DFT results

Calculations on LiInSnTe4 (I-4) with r2SCAN+rVV10 yield a volume per atom of 35 A^3/atom.
Calculations on OsMoBaP2 (I-4m2) with r2SCAN yield a volume per atom of 21 A^3/atom.
Calculations on RhHfSi (Pnma) with PBEsol yield a volume per atom of 15 A^3/atom.
With r2SCAN, we obtain for SrCu2SiSe4 (I222) a volume per atom of 24 A^3/atom.